Calculated properties

NbIr (#123), ε_biax = -1.6% in the (110) plane
functional: N12
lowest optical phonon at the zone centre (negative if imaginary): 145.6 cm⁻¹

TiNiPt5 (#123)
functional: PBEsol
remark: without LO-TO splitting
highest zone-center phonon: 273 cm⁻¹

CsNa2Au3 (#123)
functional: PBEsol
lowest optical phonon at the zone centre (negative if imaginary): 34.56 cm⁻¹

TiNb2N3 (Cm)
functional: PBEsol
lowest optical phonon at the zone centre (negative if imaginary): 224.9 cm⁻¹
electron-phonon coupling constant λ: 0.271
electrons' mean free path at 300 K: 5.603 nm

HfPdAgAl (F-43m)
functional: r2SCAN
formation energy: -0.48 eV per atom

Cs2Pd2PtSe4 (#69), ε_biax = -1.5% in the (010) plane
functional: r2SCAN
remark: without LO-TO splitting
highest zone-center phonon: 243 cm⁻¹

Ta2Se (P4/nmm)
functional: r2SCAN+SOC
density of states within about 0.4 eV of the Fermi level: 0.498 states/eV per atom

Ruddlesden-Popper Rb3Cd2Cl7
functional: HSE06
lowest optical phonon at the zone centre (negative if imaginary): 27.30 cm⁻¹

CaZn2SeO6 (R3)
functional: r2SCAN
volume: 11.0 Å³ per atom

TiGeO4 (#65), under uniaxial strain of -1.5% in the [001] direction
functional: rigid-ion Morse (force field)
volume: 9.9 Å³ per atom

GeSi2C2Sn (#156)
functional: PBEsol
remark: doubtful: the k-mesh, or the interpolation on it, may be too coarse
phonon-limited resistivity at 300 K: 32.5 μΩ cm

2H-WSe2 (#194), under uniaxial strain of -3% in the [11-20] direction
functional: r2SCAN+D3(BJ)
energy relative to the unstrained cell: 12.33 meV/atom
uniaxial stress, positive in tension: -6.584 GPa

MgCdZn2S4 (I-42m)
functional: HSE06
volume: 21.9 Å³ per atom

Ba2GeSe4 (Ama2)
functional: PBEsol
bulk modulus: 28 GPa

ZrPdGa (#187), fixed NbPdGa cell
functional: WC
mean Fermi velocity: 5.362 10⁵ m/s

Na2SnZrSe3S (Pm)
functional: SevenNet-l3i5 (machine-learned potential)
transverse speed of sound in a polycrystal: 1.934 km/s
elastic Debye temperature: 219.2 K